Computed values

Task: estimate the GGA-PBEsol result for Co6TiZnC2 (P4/mmm).
Answer: shear modulus (Hill average) 118.6 GPa, Young's modulus (Hill average) 308.3 GPa, elastic constant C11 486.9 GPa, elastic constant C12 144.8 GPa, elastic constant C13 145.5 GPa and elastic constant C33 467.8 GPa

Q: What does GGA-PBEsol give for Li8GeO6 (R-3) (+1.6% biaxial strain in the (0001) plane, other dimensions held)?
A: The mean electron effective mass is 0.63 m_e.

Task: estimate the non-SCC DFTB+LJ (tight binding) result for BN (F-43m) (remark: doubtful: it includes the strain energy of another functional's geometry).
Answer: energy relative to the P63/mmc structure 387.2 meV/atom

Task: estimate the HSE06@PBE result for SnSiO4 (Cmmm) (-1% biaxial strain in the (001) plane).
Answer: calculated smallest direct gap 4.220 eV

Q: What does r²SCAN give for AlBiO3 (Imma)?
A: The calculated smallest direct gap is 2.238 eV.

Task: estimate the GGA-PBEsol result for InCuAgPd3 (P-6m2) (at 2.5 GPa).
Answer: lattice constant a 4.406 Å, lattice constant c 5.416 Å, density 11.04 g/cm³ and mean distance to the nearest neighbour 2.583 Å

Task: estimate the HSEsol result for InAlPAs (R3m) (ε_biax = +1.6% in the (11-20) plane) (remark: doubtful: it includes the strain energy of another functional's geometry).
Answer: energy relative to the unstrained cell 17.64 meV/atom

Q: What does GGA-PBEsol give for YScNb2O8 (P2)?
A: The volume is 11.6 Å³/atom.